{"compound": "ordered Sn₀.₇₅Si₀.₂₅SSe", "space_group": "P2/m, #10", "system": "+1.5% biaxial strain in the (100) plane", "method": "HLE17", "electron effective mass [m_e]": 0.49}
{"compound": "ordered Hg₀.₃₇₅Mg₀.₆₂₅S₀.₈₇₅Se₀.₁₂₅", "space_group": "P3m1, #156", "system": "+2% biaxial strain in the (0001) plane, other dimensions held", "method": "LDA", "electron effective mass [m_e]": 0.13}
{"compound": "Cs₂Cu₂ZrTe₄", "space_group": "C222, #21", "method": "PBEsol", "electron effective mass [m_e]": 0.54}
{"compound": "SrAuO₂", "space_group": "C2/m, #12", "system": "-1% uniaxial strain along [010]", "method": "WC", "electron effective mass [m_e]": 0.45}
{"compound": "CsRb₂IrO₄", "space_group": "I-4m2, #119", "method": "r2SCAN", "electron effective mass [m_e]": 1.38}
{"compound": "Pb₂Mg₅S₄Se₃", "space_group": "R3m, #160", "system": "on the lattice of Hg2Mg5S4Se3", "method": "PBEsol", "electron effective mass [m_e]": 0.81}
{"compound": "Hf₂ZrSiO₈", "space_group": "P-42m, #111", "method": "r2SCAN", "electron effective mass [m_e]": 2.15}
{"compound": "Sr2AuAsO6", "space_group": "C2/m", "method": "PBEsol", "remark": "doubtful", "electron effective mass [m_e]": 3.52}